DFT results

Calculations on Fe_Ni in hexagonal Ni2Ir3La (space group P6/mmm) (sublattice concentration 1/12) with DFT-r2SCAN yield a density of states within about 0.4 eV of the Fermi level of 0.858 states/eV per atom, a spin polarisation near the Fermi level of -0.83 %, a net spin moment of the cell of 2.575 μB and a largest spin moment on one atom of 3.065 μB. Calculations on orthorhombic Pb3Sr5F (space group Fmmm) with optB88-vdW yield a density of states within about 0.4 eV of the Fermi level of 0.595 states/eV per atom. Calculations on Ca3MgIn12 (space group P4/mmm) with HSEsol (remark: doubtful) yield a density of states within about 0.4 eV of the Fermi level of 0.420 states/eV per atom. Calculations on tetragonal Sc2AsSb (space group P4/mmm) with DFT-HSE06 yield a density of states within about 0.4 eV of the Fermi level of 0.105 states/eV per atom.